| compound | case | functional | remark | result |
|---|---|---|---|---|
| substrate-free HfO<sub>2</sub> film 3 cation layers thick, cut parallel to the (210) plane of the antipolar Pbca crystal | indexing cell: 10.0 × 5.2 × 5.0 Å, adsorbates: none | r²SCAN+rVV10 | not checked against measurements; it may have no barrier to the lower form; only metastable | avg. cation Bader charge, cation layer no. 1 from higher-vacuum-level surface 2.58 e; avg. cation Bader charge, cation layer no. 2 from higher-vacuum-level surface 2.64 e; avg. cation Bader charge, cation layer no. 3 from higher-vacuum-level surface 2.57 e |
| unsupported ultrathin film of alpha-phase Ga<sub>2</sub>O<sub>3</sub> (corundum, R-3c) consisting of 6 cation layers parallel to (11-20) | reference cell for hkl: 5.0 × 5.0 × 13.4 Å, adsorbate loading per face: 2 H<sub>2</sub>O per 39 Å² | r²SCAN+rVV10 | not checked against measurements | mean QTAIM charge of the cations in cation plane 1 from the surface (top and bottom averaged) 1.96 e; mean QTAIM charge of the cations in cation plane 2 from the surface (top and bottom averaged) 1.97 e; mean QTAIM charge of the cations in cation plane 3 from the surface (top and bottom averaged) 1.98 e |
| polar o-phase (Pca21) ZrO<sub>2</sub> (110) film with 8 layers of metal ions and vacuum on both sides | polar axis [001], H<sub>2</sub>O-covered surfaces (2 H<sub>2</sub>O/37 Å² each) | r²SCAN+rVV10 | not checked against measurements | mean QTAIM charge of the cations in cation plane 1 from the surface (top and bottom averaged) 2.68 e; mean QTAIM charge of the cations in cation plane 2 from the surface (top and bottom averaged) 2.68 e; mean QTAIM charge of the cations in cation plane 3 from the surface (top and bottom averaged) 2.68 e; mean QTAIM charge of the cations in cation plane 4 from the surface (top and bottom averaged) 2.68 e |
| polar o-phase (Pca21) Hf<sub>0.5</sub>Zr<sub>0.5</sub>O<sub>2</sub> (001) film with 4 layers of metal ions and vacuum on both sides | c-axis polarization, alternating hafnium and zirconium planes, uptake of 1 OH⁻ per 26 Å² on the positive face and as many H⁺ on the negative face | r²SCAN+rVV10 | not checked against measurements | average Bader charge on the cations of cation plane 1, counting from the surface with positive polarization charge 2.63 e; average Bader charge on the cations of cation plane 2, counting from the surface with positive polarization charge 2.67 e; average Bader charge on the cations of cation plane 3, counting from the surface with positive polarization charge 2.67 e; average Bader charge on the cations of cation plane 4, counting from the surface with positive polarization charge 2.62 e |
| theta-Al<sub>2</sub>O<sub>3</sub> (001) slab model (space group C2/m, 6 cation layers, no substrate) | Miller indices referred to a 11.8 × 2.9 × 5.6 Å cell, 2×1 surface cell, 2 HCl adsorbed per 34 Å² cell on each surface | r²SCAN+rVV10 | not checked against measurements | mean QTAIM charge of the cations in cation plane 1 from the surface (top and bottom averaged) 2.50 e; mean QTAIM charge of the cations in cation plane 2 from the surface (top and bottom averaged) 2.50 e; mean QTAIM charge of the cations in cation plane 3 from the surface (top and bottom averaged) 2.50 e |
| substrate-free ultrathin film of anatase-type TiO<sub>2</sub> (parent space group I41/amd, (100) orientation, 12 cation layers) | unpassivated | r²SCAN+rVV10 | not checked against measurements | avg. cation Bader charge, cation layer no. 1 from higher-vacuum-level surface 2.28 e; avg. cation Bader charge, cation layer no. 2 from higher-vacuum-level surface 2.33 e; avg. cation Bader charge, cation layer no. 3 from higher-vacuum-level surface 2.36 e; avg. cation Bader charge, cation layer no. 4 from higher-vacuum-level surface 2.36 e; avg. cation Bader charge, cation layer no. 5 from higher-vacuum-level surface 2.36 e; avg. cation Bader charge, cation layer no. 6 from higher-vacuum-level surface 2.36 e |